Within r2SCAN+SOC, titanium niobium antimonide (TiNbSb) (I4mm) is found to have a formation enthalpy of -0.4 eV atom⁻¹.

Within DFT (PBEsol), Cs2SeCl4Br2 (I4/mmm) is found to have an average volume per atom of 31 A^3/atom.

Within DFT (r2SCAN), La2Ru2GeSi (P4mm) (at 8 GPa) (remark: without LO-TO splitting) is found to have a top zone-centre optical mode of 366 cm⁻¹.

Ba2MgAu intermetallic (P3m1) was studied in DFT (r2SCAN), where its a-axis length equals 4.674 Å, its lattice constant c equals 9.305 Å, its crystal density equals 4.678 g/cm³ and its average nearest-neighbor distance ⟨d_NN⟩ equals 3.043 Å.

scandium copper oxide (Sc3CuO6) (P-1) (biaxially strained by +3% in the (010) plane) was studied in MACE-MPA-0 (machine-learned potential), where its average volume per atom equals 12 A^3/atom.

Within BEEF-vdW, NiCo5 (P2/m) (remark: doubtful: it includes the strain energy of another functional's geometry) is found to have a formation enthalpy of 0.0 eV atom⁻¹.

Cd3Zn2S4Se (R3m) (ε_[11-20] = -0.5%, uniaxial) was studied in hybrid DFT (HSE06), where its theoretical minimum direct band gap equals 1.712 eV, its energy difference ΔE with respect to the unstrained lattice equals 0.112 meV/atom and its longitudinal stress in uniaxial tension (+) or compression (−) equals -0.304 GPa.

MoRu2 intermetallic (I4/mmm) was studied in DFT (PBEsol), where its ab-plane ρ × λ equals 4.000 10⁻¹⁶ Ω m² and its ρ × λ parallel to the c axis equals 5.206 10⁻¹⁶ Ω m².

AgCu2PS4 (Pmn2_1) (+1.6% (001) biaxial strain, out-of-plane dimension fixed) was studied in DFT (PBEsol), where its energy difference ΔE with respect to the unstrained lattice equals 5.158 meV/atom and its mean in-plane stress (negative in compression) equals 2.785 GPa.

Mg2Hg2ZnS5 (R3m) was studied in HLE17, where its harmonic mean of the directional hole effective masses equals 0.550 m_0.

Sr2PtCu (R3m) was studied in optB88-vdW, where its formation enthalpy equals -0.6 eV atom⁻¹.

Within DFT (r2SCAN), magnesium zinc iodide (MgZnI2) (P6_3/mmc) (lattice fixed to that of MgHgI2) (remark: without LO-TO splitting) is found to have a top zone-centre optical mode of 291 cm⁻¹.